Compound & Space group & System & Theory & Remark & Result \\
\hline
hexagonal CuCN & #183 & (11$\bar{2}$0) plane strained biaxially by +1.2% & GGA-PBEsol & - & directionally averaged hole effective mass (harmonic mean) 2.135 m_0; energy relative to the unstrained structure 3.887 meV atom⁻¹; average in-plane stress (tensile positive) 4.025 GPa \\
monoclinic Hg$_2$Mg$_4$S$_2$Te$_3$Se & #8 & - & GGA-PBEsol & doubtful: the gap is so narrow that the bands may be inverted & directionally averaged hole effective mass (harmonic mean) 0.130 m_0 \\
TiNBr & R-3m & - & r2SCAN+rVV10 & - & directionally averaged hole effective mass (harmonic mean) 1.098 m_0 \\
rhombohedral SiBr$_3$ & #148 & - & rev-vdW-DF2 & - & directionally averaged hole effective mass (harmonic mean) 1.745 m_0; G$_H$ 5.03 GPa; modulus of elasticity (Hill average) 12.61 GPa; C$_{11}$ 19.01 GPa; C$_{12}$ 4.94 GPa \\
tetragonal Ge$_5$S$_2$SeTe$_2$ & #107 & - & r²SCAN & - & directionally averaged hole effective mass (harmonic mean) 0.184 m_0; median optical transition energy 1.676 eV \\
cubic CTe$_2$ & #205 & - & LDA & - & directionally averaged hole effective mass (harmonic mean) 0.445 m_0 \\
tetragonal Ca$_2$HfGeO$_6$ & #87 & - & TASK & doubtful & directionally averaged hole effective mass (harmonic mean) 1.972 m_0 \\
cubic double perovskite Ba$_2$YNbO$_6$ & - & - & LDA & doubtful & directionally averaged hole effective mass (harmonic mean) 1.373 m_0 \\
C4H6O2S2 & P-1 & - & r2SCAN+D4 & doubtful & directionally averaged hole effective mass (harmonic mean) 5.770 m_0 \\
K2Zn2STeSe & Cm & - & r²SCAN & doubtful & directionally averaged hole effective mass (harmonic mean) 0.544 m_0 \\
Li2TiI6 & P-31m & - & r2SCAN+D3(BJ) & - & directionally averaged hole effective mass (harmonic mean) 0.639 m_0 \\
CoLa2PbSrTe2O12 & R3 & - & r²SCAN & doubtful & directionally averaged hole effective mass (harmonic mean) 7.755 m_0 \\
cubic SiSn & #216 & (111) plane strained biaxially by -0.75% & LDA & - & directionally averaged hole effective mass (harmonic mean) 0.071 m_0 \\
trigonal Ba$_3$As$_2$S$_8$ & #164 & (0001) plane strained biaxially by -1.5% & BLYP & - & directionally averaged hole effective mass (harmonic mean) 0.694 m_0 \\
AuSb3O6 & P2/m & - & WC & doubtful & directionally averaged hole effective mass (harmonic mean) 2.509 m_0 \\
CdPb4S3Se2 & I4/mmm & - & GGA-PBEsol & doubtful & directionally averaged hole effective mass (harmonic mean) 0.257 m_0 \\